Simulation summary

| crystal | system | functional | remark | isotropic hyperfine coupling constant of ¹⁷⁷Hf [MHz] | dipolar ¹⁷⁷Hf hyperfine coupling constant T (A∥ = a_iso + 2T) [MHz] |
|---|---|---|---|---|---|
| m-hafnium(IV) oxide | silver interstitial, charge 0, spin 1/2, about C1 symmetry, nucleus: Hf with 7 O at 2.09 to 2.32 Å and 1 Ag at 2.57 Å, 2.57 Å from the atom with the most spin | PBEsol on HSE06 geometries | hardly checked against measurements for such a metal; this charge is never the stable one; the orbital term is left out, and may be large; the isotropic part lacks core polarization | 11.1 | 6.65 |